Simulation summary

NiPt<sub>3</sub> (space group Pmmm, No. 47)
functional: r2SCAN meta-GGA
remark: without LO-TO splitting
ω<sub>max</sub>(Γ): 196 cm-1

LuAg<sub>2</sub>Al (space group Fm-3m, No. 225)
functional: optB88-vdW
D(E) averaged from about 0.2 eV below to about 0.2 eV above E<sub>F</sub>: 0.380 states/eV per atom
average Fermi velocity: 7.034 10⁵ m/s

SrPt<sub>2</sub>Ga<sub>3</sub> (space group P6/mmm, No. 191)
functional: r2SCAN meta-GGA
remark: without LO-TO splitting
ω<sub>max</sub>(Γ): 229 cm-1

Mg<sub>2</sub>ScPd<sub>2</sub> (space group C2/m, No. 12)
functional: rev-vdW-DF2
D(E) averaged from about 0.2 eV below to about 0.2 eV above E<sub>F</sub>: 0.537 states/eV per atom

Mg<sub>2</sub>ZnBi<sub>2</sub> (space group P3m1, No. 156)
functional: GGA-PBEsol
formation energy per atom: -0.10 eV atom⁻¹

W4NbC5 (space group Amm2)
functional: r2SCAN meta-GGA
intrinsic resistivity at 300 K: 16.4 micro-ohm cm

L12 Fe<sub>3</sub>Pt, -2.4% isotropic strain within the (110) plane
functional: MACE-MPA-0 (machine-learned potential)
remark: without LO-TO splitting
ω<sub>max</sub>(Γ): 237 cm-1

Mg<sub>3</sub>VRh<sub>4</sub> (space group R-3m, No. 166)
functional: GGA-PBEsol
K<sub>0</sub>: 155 GPa

InGaSe<sub>2</sub>I<sub>2</sub> (space group Cm, No. 8), (010) plane strained biaxially by +1.5%, remaining dimensions unchanged
functional: r²SCAN+D3(BJ)
energy difference ΔE with respect to the unstrained lattice: 1.376 meV/atom
average in-plane stress (σ<sub>xx</sub> + σ<sub>yy</sub>)/2 (tensile > 0): 0.406 GPa

Fe<sub>2</sub>CrCSn (space group P4/mmm, No. 123), under uniaxial strain of -1.5% in the [001] direction
functional: HSE06 hybrid DFT
remark: doubtful
V/N: 14.0 Å^3/atom

BeSe (space group P4/nmm, No. 129), under uniaxial strain of +0.5% in the [100] direction
functional: r²SCAN+D3(BJ)
energy difference ΔE with respect to the unstrained lattice: 0.183 meV/atom
uniaxial stress (+ tensile, − compressive): 0.635 GPa

RuIrNi<sub>2</sub>Si<sub>8</sub> (space group P4/mmm, No. 123)
functional: HSE06 hybrid DFT
elastic modulus C<sub>33</sub>: 234.9 GPa
elastic modulus C<sub>44</sub>: 86.10 GPa
Poisson's ratio ν<sub>H</sub> in the Hill approximation: 0.379
v<sub>L</sub> (polycrystal): 6.170 km s⁻¹
isotropic aggregate V<sub>S</sub>: 2.720 km s⁻¹
elastic-constant Debye temperature T<sub>D</sub>: 380.1 K